First-principles data

[optB86b-vdW] bilayer of α-In2Se3 (fourfold side down) sliding from AbBcA BaAcB to AbBcA CbBaC stacking, stacking sequence read from the bottom up, capital letters denote anions (remark: not checked against measurements; rough, as the gap is nearly or fully closed; a layer's own planes slip at some shifts, so it may keep its form only by symmetry; sensitive to the choice of valence shells; a change to the β form may be easier than sliding): sliding barrier (out of AbBcA CbBaC stacking) = 23.00 meV per unit cell, sliding barrier per area (out of AbBcA CbBaC stacking) = 1.622 meV/Å², sliding barrier (out of AbBcA BaAcB stacking) = 21.76 meV per unit cell